Crystal; Symmetry; Functional; Reflectivity at 589 nm [%]; 589 nm refractive index; Optical constant k at λ = 589 nm; 193 nm refractive index; Optical constant k at λ = 193 nm
O1 Se8 Te3; C2; HSE06 hybrid DFT; 51.08; 5.445; 1.728; 1.167; 1.596